Crystal & System & Functional & Remark & Core-electron binding energy shift ΔCEBE of Ga 2p from the Ga mean in the defect-free film [eV] \\
\hline
InGaZnO$_4$ in the amorphous phase & Ga atom (with a share of the trapped electrons; neighbours O at 1.82, 1.95 and 1.95 Å; nearest metal Zn at 2.81 Å; 1.39 Å from the defect) at an O vacancy (charge 0; the missing O was bonded to 2 In, 1 Ga and 1 Zn; nearest metals Ga at 1.4 Å, In at 2.0 Å, Zn at 2.5 Å, In at 2.7 Å and Zn at 3.2 Å) & LAK ΔSCF on r2SCAN geometries & not checked against measurements; a learned potential made the glass & -0.65 \\